Calculated properties

Task: estimate the r²SCAN with half a core hole result for an O atom (of a hydroxyl; neighbours Ga at 2.19 Å (which has 6 O), In at 2.25 Å (5 O), In at 2.31 Å (6 O); H at 0.971 Å; 0.97 Å from the defect) at interstitial H (charge +1; as a hydroxyl; nearest metals Ga at 2.5 Å, In at 2.6 Å, Ga at 2.6 Å, In at 2.6 Å and Ga at 2.7 Å) in amorphous indium gallium oxide with an atomic In:Ga ratio of 1:5 (1 eV broadening, energy scale calibrated to ZnO's measured peak) (remark: such values missed their lab check; a learned potential made the glass).
Answer: O K-edge absorption threshold (taken at a cross-section of 0.25 Mb) 533.59 eV, O K-edge XAS centroid (528–548 eV) 539.80 eV, 1st peak energy in O K-XANES (of 4 peaks) 536.9 eV, O K-edge NEXAFS peak energy (2nd peak out of 4) 538.8 eV, O K-edge photoabsorption peak location (no. 3 of 4) 542.2 eV and O K-edge NEXAFS peak position (4th of 4) 545.9 eV

Q: What does r²SCAN with half a core hole give for an O atom (neighbours Ga at 1.79 Å (which has 4 O), Ga at 1.81 Å (4 O)) in amorphous gallium zinc oxide with an atomic Ga:Zn ratio of 5:1 (defect-free, quenched sample 3, 1 eV broadening, energy scale calibrated to ZnO's measured peak) (remark: such values missed their lab check; a learned potential made the glass)?
A: The O K-edge absorption threshold (taken at a cross-section of 0.25 Mb) is 531.92 eV, the O K-edge XAS centroid (528–548 eV) is 538.60 eV, the 1st peak energy in O K-XANES (of 2 peaks) is 534.6 eV and the O K-edge NEXAFS peak energy (2nd peak out of 2) is 537.3 eV.

Task: estimate the r²SCAN with a full core hole result for an O atom (neighbours Ga at 1.82 Å (which has 4 O), Ga at 1.92 Å (5 O), Ga at 1.94 Å (4 O); 2.7 Å from the defect) at an O vacancy (charge 0; the missing O was bonded to 2 Ga and 1 Zn; nearest metals Zn at 1.5 Å, Ga at 1.6 Å, Ga at 1.8 Å, Ga at 3.1 Å and Ga at 3.3 Å) in amorphous gallium zinc oxide with an atomic Ga:Zn ratio of 2:1 (1 eV broadening, energy scale calibrated to ZnO's measured peak) (remark: such values missed their lab check; a learned potential made the glass).
Answer: O K-edge absorption threshold (taken at a cross-section of 0.25 Mb) 532.71 eV, O K-edge XAS centroid (528–548 eV) 538.84 eV, 1st peak energy in O K-XANES (of 2 peaks) 535.4 eV and O K-edge NEXAFS peak energy (2nd peak out of 2) 540.1 eV

Task: estimate the LAK with a full core hole on r²SCAN geometries result for an O atom (neighbours Ga at 1.83 Å (which has 4 O), Zn at 1.88 Å (3 O), Zn at 1.95 Å (4 O)) in amorphous gallium zinc oxide with an atomic Ga:Zn ratio of 1:1 (defect-free, quenched sample 3, 1 eV broadening, energy scale calibrated to ZnO's measured peak) (remark: such values missed their lab check; a learned potential made the glass).
Answer: O K-edge absorption threshold (taken at a cross-section of 0.25 Mb) 532.10 eV, O K-edge XAS centroid (528–548 eV) 538.65 eV, 1st peak energy in O K-XANES (of 3 peaks) 533.6 eV, O K-edge NEXAFS peak energy (2nd peak out of 3) 535.5 eV and O K-edge photoabsorption peak location (no. 3 of 3) 543.6 eV

Task: estimate the r²SCAN with a full core hole result for an O atom (neighbours Ga at 1.85 Å (which has 4 O), Zn at 1.87 Å (4 O), In at 2.21 Å (5 O)) in amorphous In-Ga-Zn oxide (In:Ga:Zn = 2:1:3) (defect-free, quenched sample 1, 1 eV broadening, energy scale calibrated to ZnO's measured peak) (remark: such values missed their lab check; a learned potential made the glass).
Answer: O K-edge absorption threshold (taken at a cross-section of 0.25 Mb) 531.71 eV, O K-edge XAS centroid (528–548 eV) 538.64 eV, 1st peak energy in O K-XANES (of 2 peaks) 533.4 eV and O K-edge NEXAFS peak energy (2nd peak out of 2) 537.3 eV

Q: What does r²SCAN with a full core hole give for the mean spectrum of 8 random O atoms in amorphous multicomponent oxide with In, Ga and Zn cations in a mole ratio of 2:3:1 (defect-free, quenched sample 2, 1 eV broadening, energy scale calibrated to ZnO's measured peak) (remark: such values missed their lab check; a learned potential made the glass)?
A: The O K-edge absorption threshold (taken at a cross-section of 0.25 Mb) is 532.06 eV, the O K-edge XAS centroid (528–548 eV) is 538.53 eV, the 1st peak energy in O K-XANES (of 2 peaks) is 534.1 eV and the O K-edge NEXAFS peak energy (2nd peak out of 2) is 537.6 eV.

Task: estimate the r²SCAN with a full core hole result for the O atom (of those within 4 Å) whose 1s level changes most at an O vacancy (charge 0) in amorphous indium zinc oxide with an atomic In:Zn ratio of 5:1 (remark: such values missed their lab check; a learned potential made the glass; most sites may ionize in a larger cell; some sites aren't minima in HSE06; some sites include a lasting rearrangement of the glass).
Answer: onset energy of oxygen K-shell absorption (0.25 Mb crossing, 1 eV spectral broadening, calibrated with the measured ZnO peak, average of the 8 atoms with bonds to 3 In and 1 Zn) 531.43 eV, mean O K-edge NEXAFS onset of the 4 sites having 4 In as bonded neighbours (threshold of 0.25 Mb, spectra broadened by 1 eV and calibrated to the experimental peak of ZnO) 531.28 eV, O K-edge NEXAFS centroid position (528 to 548 eV, broadened by 1 eV, energy axis calibrated on the experimental ZnO peak, mean of 21 absorbing sites) 538.28 eV, min E_centroid across 21 sites for O K-edge XAS (528–548 eV, 1 eV broadening, calibrated on the measured ZnO peak) 537.72 eV, highest O K-edge XAS centroid among 21 sites (528–548 eV window, 1 eV broadening, aligned to the experimental peak of ZnO) 538.66 eV and 1σ(E_centroid) for O K-edge XAS over 21 sites 0.26 eV

Q: What does r²SCAN with a full core hole give for an O atom (neighbours Zn at 1.96 Å (which has 4 O), In at 2.05 Å (6 O), In at 2.07 Å (6 O)) in low-density a-InGaZnO4 (ρ = 5.53 g/cm³) (defect-free, quenched sample 8, 1 eV broadening, energy scale calibrated to ZnO's measured peak) (remark: such values missed their lab check; a learned potential made the glass)?
A: The O K-edge absorption threshold (taken at a cross-section of 0.25 Mb) is 531.29 eV, the O K-edge XAS centroid (528–548 eV) is 538.30 eV, the 1st peak energy in O K-XANES (of 3 peaks) is 533.6 eV, the O K-edge NEXAFS peak energy (2nd peak out of 3) is 538.2 eV and the O K-edge photoabsorption peak location (no. 3 of 3) is 540.4 eV.

Q: What does r²SCAN with half a core hole give for an O atom (neighbours Ga at 1.88 Å (which has 4 O), Ga at 1.95 Å (5 O), Ga at 1.95 Å (4 O); 3.85 Å from the defect) at an O vacancy (charge 0; the missing O was bonded to 2 Ga and 1 Zn; nearest metals Ga at 1.5 Å, Ga at 1.6 Å, Zn at 2.7 Å, Ga at 3.0 Å and Ga at 3.5 Å) in amorphous In-Ga-Zn oxide (In:Ga:Zn = 1:4:1) (1 eV broadening, energy scale calibrated to ZnO's measured peak) (remark: such values missed their lab check; a learned potential made the glass)?
A: The O K-edge absorption threshold (taken at a cross-section of 0.25 Mb) is 532.92 eV, the O K-edge XAS centroid (528–548 eV) is 538.81 eV and the oxygen K-shell absorption peak energy Ep (only peak) is 535.9 eV.

Q: What does LAK with a full core hole on r²SCAN geometries give for an O atom (neighbours In at 2.05 Å (which has 6 O), In at 2.13 Å (6 O), In at 2.14 Å (6 O)) in non-crystalline In2O3 (defect-free, quenched sample 6, 1 eV broadening, energy scale calibrated to ZnO's measured peak) (remark: such values missed their lab check; a learned potential made the glass)?
A: The O K-edge absorption threshold (taken at a cross-section of 0.25 Mb) is 531.38 eV, the O K-edge XAS centroid (528–548 eV) is 538.15 eV, the 1st peak energy in O K-XANES (of 3 peaks) is 532.8 eV, the O K-edge NEXAFS peak energy (2nd peak out of 3) is 537.0 eV and the O K-edge photoabsorption peak location (no. 3 of 3) is 539.1 eV.

Task: estimate the r²SCAN with half a core hole result for an O atom (neighbours Zn at 1.99 Å (which has 4 O), Zn at 2.02 Å (4 O), Zn at 2.05 Å (4 O), Zn at 2.20 Å (4 O)) in amorphous indium zinc oxide with an atomic In:Zn ratio of 1:5 (defect-free, quenched sample 5, 1 eV broadening, energy scale calibrated to ZnO's measured peak) (remark: such values missed their lab check; a learned potential made the glass).
Answer: O K-edge absorption threshold (taken at a cross-section of 0.25 Mb) 531.53 eV, O K-edge XAS centroid (528–548 eV) 538.33 eV, 1st peak energy in O K-XANES (of 3 peaks) 535.0 eV, O K-edge NEXAFS peak energy (2nd peak out of 3) 537.7 eV and O K-edge photoabsorption peak location (no. 3 of 3) 543.7 eV

Q: What does r²SCAN with a full core hole give for an O atom (neighbours Ga at 1.81 Å (which has 4 O), Zn at 1.96 Å (4 O), Zn at 2.08 Å (5 O)) in amorphous gallium zinc oxide with an atomic Ga:Zn ratio of 1:5 (defect-free, quenched sample 6, rearranged to a lower form, 1 eV broadening, energy scale calibrated to ZnO's measured peak) (remark: such values missed their lab check; a learned potential made the glass)?
A: The O K-edge absorption threshold (taken at a cross-section of 0.25 Mb) is 531.98 eV, the O K-edge XAS centroid (528–548 eV) is 538.39 eV, the 1st peak energy in O K-XANES (of 2 peaks) is 534.4 eV and the O K-edge NEXAFS peak energy (2nd peak out of 2) is 541.0 eV.

Task: estimate the r²SCAN with half a core hole result for an O atom (of a hydroxyl; neighbours Ga at 1.93 Å (which has 5 O), In at 2.23 Å (6 O); H at 0.987 Å; 0.99 Å from the defect) at interstitial H (charge +1; as a hydroxyl; nearest metals Ga at 2.4 Å, In at 2.6 Å, Ga at 2.7 Å, Ga at 3.1 Å and Ga at 3.2 Å) in amorphous multicomponent oxide with In, Ga and Zn cations in a mole ratio of 3:2:1 (1 eV broadening, energy scale calibrated to ZnO's measured peak) (remark: such values missed their lab check; a learned potential made the glass; includes a lasting rearrangement of the glass).
Answer: O K-edge absorption threshold (taken at a cross-section of 0.25 Mb) 533.61 eV, O K-edge XAS centroid (528–548 eV) 540.04 eV, 1st peak energy in O K-XANES (of 2 peaks) 536.1 eV and O K-edge NEXAFS peak energy (2nd peak out of 2) 540.4 eV

Task: estimate the r²SCAN with a full core hole result for an O atom (neighbours Ga at 1.82 Å (which has 4 O), Zn at 1.94 Å (5 O), Ga at 1.97 Å (5 O)) in amorphous multicomponent oxide with In, Ga and Zn cations in a mole ratio of 1:3:2 (defect-free, quenched sample 5, 1 eV broadening, energy scale calibrated to ZnO's measured peak) (remark: such values missed their lab check; a learned potential made the glass).
Answer: O K-edge absorption threshold (taken at a cross-section of 0.25 Mb) 532.41 eV, O K-edge XAS centroid (528–548 eV) 538.80 eV, 1st peak energy in O K-XANES (of 3 peaks) 535.0 eV, O K-edge NEXAFS peak energy (2nd peak out of 3) 539.5 eV and O K-edge photoabsorption peak location (no. 3 of 3) 544.8 eV

Task: estimate the r²SCAN with a full core hole result for the O atom (of those within 4 Å) whose 1s level changes most at an O vacancy (charge +2) in amorphous multicomponent oxide with In, Ga and Zn cations in a mole ratio of 10:1:1 (remark: such values missed their lab check; a learned potential made the glass; some sites aren't minima in HSE06; some sites include a lasting rearrangement of the glass).
Answer: onset energy of oxygen K-shell absorption (0.25 Mb crossing, 1 eV spectral broadening, calibrated with the measured ZnO peak, average of the 8 atoms with bonds to 3 In and 1 Zn) 531.24 eV, mean O K-edge NEXAFS onset of the 10 sites having 4 In as bonded neighbours (threshold of 0.25 Mb, spectra broadened by 1 eV and calibrated to the experimental peak of ZnO) 531.34 eV, O K-edge NEXAFS centroid position (528 to 548 eV, broadened by 1 eV, energy axis calibrated on the experimental ZnO peak, mean of 33 absorbing sites) 538.23 eV, min E_centroid across 33 sites for O K-edge XAS (528–548 eV, 1 eV broadening, calibrated on the measured ZnO peak) 537.67 eV, highest O K-edge XAS centroid among 33 sites (528–548 eV window, 1 eV broadening, aligned to the experimental peak of ZnO) 538.74 eV and 1σ(E_centroid) for O K-edge XAS over 33 sites 0.25 eV

Task: estimate the r²SCAN with a full core hole result for an O atom (of a hydroxyl; neighbours In at 2.17 Å (which has 5 O), In at 2.37 Å (6 O), In at 2.55 Å (6 O); H at 0.993 Å; 0.99 Å from the defect) at interstitial H (charge +1; as a hydroxyl; nearest metals In at 2.4 Å, Zn at 2.6 Å, In at 2.6 Å, In at 2.9 Å and Ga at 3.0 Å) in amorphous In-Ga-Zn oxide (In:Ga:Zn = 3:1:1) (1 eV broadening, energy scale calibrated to ZnO's measured peak) (remark: such values missed their lab check; a learned potential made the glass).
Answer: O K-edge absorption threshold (taken at a cross-section of 0.25 Mb) 532.71 eV, O K-edge XAS centroid (528–548 eV) 539.12 eV, 1st peak energy in O K-XANES (of 2 peaks) 538.1 eV and O K-edge NEXAFS peak energy (2nd peak out of 2) 545.9 eV

Task: estimate the r²SCAN with a full core hole result for an O atom (neighbours In at 2.09 Å (which has 6 O), In at 2.19 Å (6 O), In at 2.20 Å (6 O), In at 2.30 Å (5 O); 2.88 Å from the defect) at an O vacancy (charge +2; the missing O was bonded to 4 In; nearest metals In at 1.8 Å, In at 2.3 Å, In at 2.5 Å, In at 2.8 Å and Ga at 3.5 Å) in amorphous In-Ga oxide (In:Ga = 2:1) (1 eV broadening, energy scale calibrated to ZnO's measured peak) (remark: such values missed their lab check; a learned potential made the glass; includes a lasting rearrangement of the glass).
Answer: O K-edge absorption threshold (taken at a cross-section of 0.25 Mb) 531.56 eV, O K-edge XAS centroid (528–548 eV) 538.41 eV, 1st peak energy in O K-XANES (of 3 peaks) 533.7 eV, O K-edge NEXAFS peak energy (2nd peak out of 3) 537.3 eV and O K-edge photoabsorption peak location (no. 3 of 3) 546.7 eV

Task: estimate the r²SCAN with a full core hole result for the mean spectrum of 8 random O atoms in amorphous multicomponent oxide with In, Ga and Zn cations in a mole ratio of 2:1:1 (defect-free, quenched sample 8, 1 eV broadening, energy scale calibrated to ZnO's measured peak) (remark: such values missed their lab check; a learned potential made the glass).
Answer: O K-edge absorption threshold (taken at a cross-section of 0.25 Mb) 532.19 eV, O K-edge XAS centroid (528–548 eV) 538.48 eV and oxygen K-shell absorption peak energy Ep (only peak) 534.0 eV

Task: estimate the LAK with a full core hole on r²SCAN geometries result for an O atom (neighbours In at 2.19 Å (which has 5 O), In at 2.25 Å (5 O), In at 2.29 Å (5 O), In at 2.32 Å (6 O); 1.68 Å from the defect) at an O vacancy (charge +2; the missing O was bonded to 4 In; nearest metals In at 2.0 Å, In at 2.3 Å, In at 2.5 Å, In at 2.6 Å and In at 3.1 Å) in amorphous In-Ga-Zn oxide (In:Ga:Zn = 4:1:1) (1 eV broadening, energy scale calibrated to ZnO's measured peak) (remark: such values missed their lab check; a learned potential made the glass; includes a lasting rearrangement of the glass).
Answer: O K-edge absorption threshold (taken at a cross-section of 0.25 Mb) 531.29 eV, O K-edge XAS centroid (528–548 eV) 537.95 eV, 1st peak energy in O K-XANES (of 3 peaks) 533.0 eV, O K-edge NEXAFS peak energy (2nd peak out of 3) 538.7 eV and O K-edge photoabsorption peak location (no. 3 of 3) 543.5 eV

Task: estimate the r²SCAN with half a core hole result for an O atom (neighbours Zn at 1.84 Å (which has 4 O), Zn at 1.90 Å (4 O), In at 2.09 Å (5 O)) in amorphous indium zinc oxide with an atomic In:Zn ratio of 1:1 (defect-free, quenched sample 5, 1 eV broadening, energy scale calibrated to ZnO's measured peak) (remark: such values missed their lab check; a learned potential made the glass).
Answer: O K-edge absorption threshold (taken at a cross-section of 0.25 Mb) 531.24 eV, O K-edge XAS centroid (528–548 eV) 538.72 eV, 1st peak energy in O K-XANES (of 3 peaks) 533.6 eV, O K-edge NEXAFS peak energy (2nd peak out of 3) 537.3 eV and O K-edge photoabsorption peak location (no. 3 of 3) 541.7 eV